Calculated properties

- Co₄Al₃Ge (P4/mmm), -3% (001) biaxial strain: r²SCAN (remark: doubtful) lowest optical phonon at the zone centre (negative if imaginary) 119.2 cm⁻¹
- BeHg₂Zn₂Se₅ (I4̄m2), ε_[100] = +1.2%, uniaxial: HSE06 calculated band gap 1.32 eV
- HfZrSn (I4mm): r²SCAN+SOC volume 22.1 Å³/atom
- α-PbO2-type SnO2 (Pbcn), +5.4% shear strain between [010] and [100]: rev-vdW-DF2 energy relative to the unstrained cell 11.37 meV/atom, shear stress 5.357 GPa